First-principles data

* amorphous InGaZnO4, O atom (neighbours Zn at 1.95 Å (which has 4 O), Zn at 1.97 Å (4 O), In at 2.14 Å (6 O), In at 2.28 Å (6 O)), quenched sample no. 2, free of defects: r²SCAN (remark: not checked against measurements; a learned potential made the glass) O 1s binding energy shift in the initial-state approximation, relative to the O mean in the pristine film -0.47 eV